| Compound | Space group | Method | Remark | ΔE_mix vs. C2/m Ga2O3 and C2/m Al2O3 [meV per atom] |
|---|---|---|---|---|
| Al3GaO6 | Cm | GGA-PBE | doubtful: it includes the strain energy of another functional's geometry | 2.069 |